Simulation summary

r²SCAN gives Ge3 Li2 Sm2 (Cmcm, no. 63) a resistivity times mean free path along worst axis of 117 ×10⁻¹⁶ Ω m².